DFT results

We ran r²SCAN on Sc2Pd2ZnAu (Amm2) and found that its V/N is 17.1 A^3/atom.
We ran GGA-PBEsol on LuNbO4 (Cmc21) and found that its electron effective mass m* is 1.49 m_e.